| Crystal | Symmetry | System | Method | Result |
|---|---|---|---|---|
| SrZn2 | Imma | (011) surface, ending in Zn over Zn and Sr | DFT-r2SCAN | surface formation energy 0.81 J/m^2 |
| RuFeTiGe | F-43m, #216 | paired Fe-on-Ru and Ru-on-Fe antisites, charge: 0 | DFT-r2SCAN | antisite pair formation energy (nearby sites) -0.04 eV |